Calculated properties

At the r2SCAN shifted to the HSE06 gap level, ScF3 [R-3c] shows a long-wavelength index of refraction of 1.42, an optical dielectric constant of 2.03, a 589 nm refractive index of 1.43, a long-wavelength Δn of 0.000, a birefringence Δn at 589 nm of 0.000 and an Abbe number of 76. In experiments on ScF3 (Pm-3m), the refractive index is 1.401 (at 589 nm, only one index listed).